Simulation summary

free-standing (110) film of 8 cation layers cut from zinc blende (F-43m) ZnO, hkl relative to a 4.5 Å × 4.5 Å × 4.5 Å cell, unpassivated | one-shot HSE06 on r2SCAN+rVV10 orbitals and geometries (remark: not checked against measurements) | surface energy σ (mean of both faces): 1.03 J/m² | E_rel (ref. bulk WZ, P63mc): 256.9 meV per cation | energy of the crystal that it was cut from relative to the bulk wurtzite (P63mc) phase: 22.6 meV per cation
free-standing (111) slab of monoclinic (P21/c) HfO2 with 8 cation layers, 4 × (O → 2 F) per face per cell, cell area 49 Å² | one-shot HSE06 on r2SCAN+rVV10 orbitals and geometries (remark: not checked against measurements) | surface energy σ (mean of both faces, relative to the crystal and free HF and H2O at 0 K): -0.67 J/m² | total energy referenced to the monoclinic (P21/c) bulk crystal and isolated HF and H2O at T = 0 K: -127.5 meV per cation | reaction energy ΔEr of the pristine film with HF, releasing H2O, per O replaced by 2 F (negative if favourable): -1.534 eV | IE shift vs. bare film (from bulk Ev, avg. of both faces): 2.56 eV
free-standing (-111) slab of monoclinic (P21/c) ZrO2 with 5 cation layers, each surface carrying 4 added HF per 44 Å² | r2SCAN on r2SCAN+rVV10 geometries (remark: not checked against measurements) | surface energy σ (mean of both faces, relative to the crystal and free HF at 0 K): -1.11 J/m² | relative energy (references: bulk monoclinic P21/c and free HF, 0 K): -307.7 meV per cation | ΔE per adsorbed HF with respect to the clean film (negative when adsorption is favored): -1.559 eV
a free-standing (100) film of 6 cation layers cut from β (C2/m) Ga2O3, indexed on a 12.2 × 3.0 × 5.8 Å cell, 2×1 cell, with 2 × (O replaced by NH) on each face per 35 Å² cell | r2SCAN on r2SCAN+rVV10 geometries (remark: not checked against measurements) | surface energy σ (mean of both faces, relative to the crystal and free NH3 and H2O at 0 K): 1.06 J/m² | energy relative to the bulk β (C2/m) phase and free NH3 and H2O at 0 K: 195.8 meV per cation | energy per O-to-NH exchange on the clean film by reaction with NH3 and loss of H2O (products minus reactants): 0.431 eV
ZrSi2 (space group Cmcm), (021) surface, outer planes as cut: Si/Si/Zr/Zr at depths of 0.0/0.4/1.0/1.3 Å, axes: 3.7 × 14.8 × 3.7 Å | rev-vdW-DF2 (remark: not checked against measurements) | surface energy σ: 1.62 J/m²
a free-standing (100) film of 6 cation layers cut from monoclinic (P21/c) Hf0.5Zr0.5O2, Hf and Zr in alternate planes, at +1.5% biaxial strain, bare | HSE06 on r2SCAN+rVV10 geometries (remark: not checked against measurements) | surface energy σ (mean of both faces, relative to the equally strained crystal): 1.66 J/m² | ΔE vs. unstrained bulk m-phase (P21/c): 508.1 meV per cation | energy of the equally strained parent crystal relative to the unstrained bulk monoclinic (P21/c) phase: 19.8 meV per cation | absolute vacuum-level difference between the two surfaces: 0.00 eV
NiSi (space group Pnma), (100) surface, outer planes as cut: Ni/Ni/Si/Si at depths of 0.0/0.1/1.0/1.7 Å, axes: 5.2 × 3.4 × 5.6 Å | r2SCAN+rVV10//rev-vdW-DF2 (remark: not checked against measurements) | surface energy σ (at mid-range chemical potentials): 3.11 J/m²
free-standing (112)-oriented anatase TiO2 film (I41/amd, 8 cation layers thick), pristine surface | r2SCAN+rVV10 (remark: not checked against measurements) | surface energy σ (mean of both faces): 1.18 J/m² | absolute vacuum-level difference between the two surfaces: 0.02 eV
unsupported (100) nanosheet of 7 cation layers taken from cubic rock-salt MgO (Fm-3m), surface cell: 3 × 3, adsorbates: none | one-shot HSE06 on r2SCAN+rVV10 orbitals and geometries (remark: not checked against measurements) | surface energy σ (mean of both faces): 0.98 J/m² | energy relative to the bulk rock salt (Fm-3m) phase: 152.9 meV per cation
TiN (space group Fm-3m), (9 -1 1) face, off-axis (100), non-reconstructed, step termination of lowest PBEsol energy at midpoint μ, min. coordination 3 at N, nitrogen surplus of 0.5 atoms/period after accounting for bulk and terraces | RPBE on rescaled PBEsol geometries (remark: not checked against measurements) | surface energy σ (chemical potentials midway between the pure elements' limits): 1.35 J/m²
a free-standing (100) film of 4 cation layers cut from θ (C2/m) Al2O3, indexed on a 11.8 × 2.9 × 5.6 Å cell, bare | PBEsol on r2SCAN+rVV10 geometries (remark: not checked against measurements) | surface energy σ (mean of both faces): 0.73 J/m² | energy relative to the bulk α (corundum, R-3c) phase: 279.5 meV per cation | energy of the crystal that it was cut from relative to the bulk α (corundum, R-3c) phase: 94.7 meV per cation | absolute vacuum-level difference between the two surfaces: 0.00 eV
WSi2, (1 1 -1) face, C11b structure, unreconstructed, vicinal to (110), lowest-energy edge termination in PBEsol at midway chemical potentials, whose least coordinated atom is Si with 5 neighbours, with 1 more Si atom per period than the crystal and its terraces would have | PBEsol (remark: not checked against measurements) | surface energy σ (chemical potentials midway between the pure elements' limits): 2.40 J/m²
NiSi2 (space group Fm-3m), (111) surface, outer planes as cut: Ni/Si/Si/Ni at depths of 0.0/0.8/2.4/3.1 Å | RPBE//rev-vdW-DF2 (remark: not checked against measurements) | surface energy σ (at mid-range chemical potentials): 1.60 J/m²
VSi2 (space group P6222), (10-12) surface, outer planes as cut: V/VSi/Si/Si2 at depths of 0.0/0.4/0.8/1.2 Å | RPBE//rev-vdW-DF2 (remark: not checked against measurements) | surface energy σ (at mid-range chemical potentials): 2.53 J/m²
wurtzite AlN (11-20) slab model (space group P63mc, 12 cation layers, no substrate), pristine surface | PBEsol on r2SCAN+rVV10 geometries (remark: not checked against measurements) | surface energy σ (mean of both faces): 2.44 J/m² | E_rel (ref. bulk WZ, P63mc): 339.3 meV per cation | absolute vacuum-level difference between the two surfaces: 0.00 eV
IrSi (space group Pnma), (101) surface, outer planes as cut: Si/Ir2/Ir2/Si at depths of 0.0/0.2/1.9/2.1 Å, axes: 5.6 × 3.3 × 6.3 Å | rev-vdW-DF2 (remark: not checked against measurements) | surface energy σ (at mid-range chemical potentials): 3.03 J/m² | surface energy σ (Si-poor limit): 2.81 J/m² | surface energy σ (Si-rich limit): 3.25 J/m²
Ag (space group Fm-3m), (650) surface, unreconstructed (110) vicinal | RPBE on rescaled PBEsol geometries (remark: not checked against measurements) | surface energy σ: 0.67 J/m² [experiment: Ag (Fm-3m): mean surface energy = 1.14 J/m²]
freestanding SnO2 thin film with (001) surfaces and 6 cation layers derived from the orthorhombic α-PbO2-type structure (Pbcn), hkl relative to a 4.7 Å × 5.7 Å × 5.2 Å cell, unpassivated | r2SCAN on r2SCAN+rVV10 geometries (remark: not checked against measurements) | surface energy σ (mean of both faces): 1.72 J/m² | energy with the rutile-structured bulk (P42/mnm) taken as zero: 533.3 meV per cation | parent-crystal energy referenced to the bulk P42/mnm rutile phase: 50.4 meV per cation | absolute vacuum-level difference between the two surfaces: 0.00 eV
CoSi2 (space group Fm-3m), (211) surface | RPBE//rev-vdW-DF2 (remark: not checked against measurements) | surface energy σ: 1.70 J/m²